Simulation summary

the gas-phase dissociation AsF2Cl → AsFCl + F; PBE0-D3(BJ)//ωB97X-D3(BJ) (remark: not checked against measurements); BDE at 0 K 4.60 eV